Calculated properties

Formula & Symmetry & Method & Remark & Formation energy referenced to the P$\bar{6}$m2 phases of Sr$_{2}$AgPdAu$_{8}$ and Sr$_{2}$AgPdNi$_{8}$ [meV/atom] \\
\hline
AgAu$_{4}$Ni$_{4}$PdSr$_{2}$ & C2 & rSCAN & doubtful: it includes the strain energy of another functional's geometry & 7.697 \\